Q: What does r²SCAN give for the recoil ejection of TiO from the surface of initially clean TiN(100) with 8.4 O atoms added per nm² (kick along the outward surface normal applied to TiO as a unit, bridging ligands included, 1 Ti-N, 3 Ti-O and 1 O-Ti surface bonds, Ti 0.25 Å beneath the topmost atom, 0.71 nm² supercell, T = 0 K)?
A: The pre-recoil Ti–N bond distance between the kicked species and the surface is 1.92 Å, the mean Ti–O anchoring bond length, pre-kick is 1.95 Å, the pre-recoil O–Ti bond distance between the kicked species and the surface is 1.79 Å, the Ti-O bond length within the group before the kick is 1.89 Å, the sum of Bader charges over the group's atoms prior to recoil is 1.09 e and the q(Ti) of the kicked atom (Bader partitioning, before recoil) is 2.17 e.